Computed values

rutile VO2 in P42/mnm, (100) surface, 6.8 Å film by r2SCAN → magnetic moment 0.33 μB/atom
wurtzite CdTe in P63mc, (11-20) surface, 9.3 Å film by PBEsol+D3(BJ) → surface energy 0.46 J/m2